Calculated properties

Q: What does DFT-PBEsol give for a Hf-on-Zr substitution (site 1 of 3) in TiZr₅N₆ [C2/m, #12] (substitution level 1/15)?
A: The density of electronic states g(E) within roughly 0.4 eV on either side of the Fermi level is 0.372 states/eV per atom.

Q: What does r²SCAN+SOC give for a Si-on-Ga substitution in Bi₄GaIn₃ [P-43m, #215] (substitution level 1/4)?
A: The density of electronic states g(E) within roughly 0.4 eV on either side of the Fermi level is 0.376 states/eV per atom.

Task: estimate the DFT (LDA) result for Pt₂RhCoFe₈ [C2/m, #12].
Answer: density of electronic states g(E) within roughly 0.4 eV on either side of the Fermi level 0.999 states/eV per atom, spin polarisation near the Fermi level -49.21 % and maximum spin magnetic moment on a single atom 2.717 μB

Q: What does DFT (r2SCAN) give for neutral antisite Sc on the Pt sublattice in PtHfSc [Pnma, #62] (simulation box of 24 atoms)?
A: The density of electronic states g(E) within roughly 0.4 eV on either side of the Fermi level is 0.764 states/eV per atom.

Q: What does r²SCAN+D3(BJ) give for a neutral N interstitial in TiTa2Nb3C3 [R3] (36-atom cell)?
A: The density of electronic states g(E) within roughly 0.4 eV on either side of the Fermi level is 0.392 states/eV per atom.

Task: estimate the optPBE-vdW result for Co substituting for Fe (site 1 of 4) in Fe7PtNi6 [P4/mmm] (7.14% Co).
Answer: density of electronic states g(E) within roughly 0.4 eV on either side of the Fermi level 0.827 states/eV per atom, spin polarisation near the Fermi level -36.60 %, total magnetic moment per cell 43.77 μB and maximum spin magnetic moment on a single atom 2.740 μB

Q: What does optPBE-vdW give for the neutral Ga vacancy in GaZnIr [P-62m, #189] (simulation box of 27 atoms)?
A: The density of electronic states g(E) within roughly 0.4 eV on either side of the Fermi level is 0.374 states/eV per atom.

Q: What does BLYP give for a neutral Se interstitial in Y₄TeSe₂ [R-3m, #166] (simulation box of 28 atoms)?
A: The density of electronic states g(E) within roughly 0.4 eV on either side of the Fermi level is 0.539 states/eV per atom.

Q: What does HSEsol give for neutral antisite Ru on the Y sublattice (12-fold site) in Ga₂RuY₆ [P31m, #157] (simulation box of 27 atoms) (remark: doubtful: the average over energy may be far from the value at the Fermi level itself, and can even change the other way)?
A: The density of electronic states g(E) within roughly 0.4 eV on either side of the Fermi level is 0.615 states/eV per atom.

Q: What does DFT (r2SCAN) give for TaWSe4 [Pmma]?
A: The density of electronic states g(E) within roughly 0.4 eV on either side of the Fermi level is 0.426 states/eV per atom.

Task: estimate the DFT-PBEsol result for the neutral Ti vacancy (site 2 of 2) in Ti₄HfC₅ [C2/m, #12] (simulation box of 30 atoms).
Answer: density of electronic states g(E) within roughly 0.4 eV on either side of the Fermi level 0.276 states/eV per atom

Q: What does DFT-PBEsol give for a P-on-Cu substitution (site 2 of 2) in famatinite-type Cu₃AsSe₄ (substitution level 1/12)?
A: The density of electronic states g(E) within roughly 0.4 eV on either side of the Fermi level is 0.403 states/eV per atom.